Simulation summary

| crystal | symmetry | method | remark | result |
|---|---|---|---|---|
| Al4Ga3TlI16 | P1, No. 1 | r2SCAN | - | K0 6 GPa |
| MnZrF6 | R-3 | PBEsol+U | relaxed again into space group Fm-3m, with a volume 22% larger than its try's | static εr 6.7 |